- Zr$_{2}$TiIr$_{2}$In$_{3}$ (Amm2), (010) slab, thickness t = 19.3 Å: GGA-PBEsol density of states N(E) averaged over approximately E$_{F}$ ± 0.2 eV 0.567 states/eV per atom
- InGa4N5 (Imm2), O substituting for N (next to 2 Ga and 2 In), 1 in 15: r²SCAN substitutional energy -1.48 eV